Computed values

* trigonal Pb₂SnSe₂Te (space group P3m1), at 1.5 GPa: PET-MAD-S 1.6 (machine-learned potential) V/N 29.7 A^3/atom
* orthorhombic AgCuIn (space group Imma): DFT-PBEsol (remark: doubtful) unit cell dimension c 7.352 Å
* tetragonal RbLaV₂O₇ (space group P4/mmm): PBE+U lattice parameter along the a axis 3.748 Å, unit cell dimension c 10.86 Å
* rhombohedral Tl₃SbTe₃ (space group R3m): GW (G0W0 from PBEsol) calculated band gap 0.51 eV
* PbMg3Se2Te2 (space group Pm): SevenNet-l3i5 (machine-learned potential) (remark: without LO-TO splitting) ω_max(Γ) 274 cm⁻¹
* orthorhombic RuVO₄ (space group Cmmm): DFT (LDA) V/N 9.7 A^3/atom
* trigonal Ga₅Al₃Se₈ (space group P3m1): PBE+D3(BJ) lattice parameter along the a axis 3.756 Å, unit cell dimension c 32.03 Å, ρ 4.504 g/cm^3, average nearest-neighbor distance ⟨dNN⟩ 2.464 Å
* hexagonal ScTlS₂ (space group P6₃/mmc), +2% biaxial strain in the (10-10) plane: DFT (r2SCAN) calculated lowest direct bandgap 2.076 eV